tetragonal SrAu2O4(110) grown on tetragonal CuGaSe2(110) by r²SCAN+rVV10 with HSE06 band edges → band offset VBM(SrAu2O4) − VBM(CuGaSe2) -1.48 eV, band offset CBM(SrAu2O4) − CBM(CuGaSe2) 0.282 eV
tetragonal NaMgAs(001) grown on SiO2(001) (I-42d) by r²SCAN+rVV10 with HSE06 band edges → band offset VBM(NaMgAs) − VBM(SiO2) 4.73 eV, band offset CBM(NaMgAs) − CBM(SiO2) -1.34 eV